Calculated properties

* MoAs (P-6m2): PET-OMAD-S (machine-learned potential) (remark: without LO-TO splitting) maximum zone-center phonon frequency (no LO-TO splitting) 288 1/cm
* Al2AuAgO4 (P-6m2, no. 187), at 2.5 GPa: r²SCAN wavenumber of the lowest-lying optical phonon at the Brillouin zone centre (negative if imaginary) 56.08 1/cm, average lattice thermal conductivity at 300 K 41.75 W/m·K, 300 K lattice thermal conductivity (LTC) transverse to the c axis 47.80 W/m·K, κL,c(300 K) 29.66 W/m·K, average lattice thermal conductivity of the isotopically pure crystal at 300 K 42.03 W/m·K
* TiSi2-type Al2Ru, -1.5% uniaxial strain along [010]: HSE wavenumber of the lowest-lying optical phonon at the Brillouin zone centre (negative if imaginary) 132.8 1/cm
* MgB2GeO6 (R-3): MACE-MPA-0 (machine-learned potential) (remark: without LO-TO splitting) maximum zone-center phonon frequency (no LO-TO splitting) 1203 1/cm
* LiIBr2 (P6_3/mmc, no. 194): MACE-MPA-0 (machine-learned potential) wavenumber of the lowest-lying optical phonon at the Brillouin zone centre (negative if imaginary) 16.21 1/cm
* In3AlSb4 (Pm): CHGNet 0.3.0 (machine-learned potential) wavenumber of the lowest-lying optical phonon at the Brillouin zone centre (negative if imaginary) 12.65 1/cm
* ScCsSe2 (C2/c, no. 15): PET-OMAD-S (machine-learned potential) wavenumber of the lowest-lying optical phonon at the Brillouin zone centre (negative if imaginary) 10.70 1/cm
* ordered Zr0.5Ti0.5ZnSi2 (P4mm, no. 99), on the lattice of ZrTiCu2Si4: r2SCAN+SOC theoretical band gap 0.00 eV
* GaNiIr2 (P4/mmm, no. 123): GGA-PBEsol elastic tensor component C13 243.8 GPa, elastic tensor component C33 351.0 GPa, elastic tensor component C44 176.0 GPa, ν (Hill average) 0.349, polycrystalline longitudinal sound velocity 4.938 km/s, transverse acoustic velocity vT in polycrystalline form 2.379 km/s
* ordered CuIn0.5Ga0.5Te2 (I-4, no. 82): r²SCAN (remark: without LO-TO splitting) maximum zone-center phonon frequency (no LO-TO splitting) 266 1/cm
* LuY3Ba4O10 (Cm, no. 8): GGA-PBEsol B0 91 GPa
* GaAl3As2PSb (Pm), +0.5% biaxial strain in the (001) plane: GFN1-xTB (tight binding) (remark: without LO-TO splitting) maximum zone-center phonon frequency (no LO-TO splitting) 403 1/cm